Calculated properties

Ca$_{5}$Zn$_{3}$ (space group Fmmm); AM05; density of states within about 0.4 eV of the Fermi level: 0.901 states/eV per atom
MgGeP2 (space group I-42d), Sn substituting for P, 1 in 16; PBEsol; substitution energy: 1.75 eV
Y$_{3}$Cu$_{2}$ (space group Cmmm); HSE06; computed band gap: 0.00 eV
La$_{2}$CuMn$_{3}$Ge$_{4}$ (space group P$\bar{4}$m2), La$_{\mathrm{Mn}}^{0}$ center (site 1 of 3), 30-atom supercell, elemental reference states; PET-OMat-S (machine-learned potential); defect formation energy: 1.57 eV